vdW-DF-cx run on NaNbSe2 (P63/mmc), +2.4% biaxial strain in the (0001) plane finished: m_h* (harmonic average over directions) = 0.735 m0, ΔE vs. the undeformed cell = 10.98 meV atom⁻¹, mean in-plane stress (negative in compression) = 3.476 GPa
DFT-PBEsol run on In₂Al₂PBi₃ (Pmm2), at the lattice parameters of In₂Al₂PSb₃ (remark: doubtful) finished: near-Fermi-level density of states (DOS, window half-width ≈ 0.2 eV) = 0.027 states/eV per atom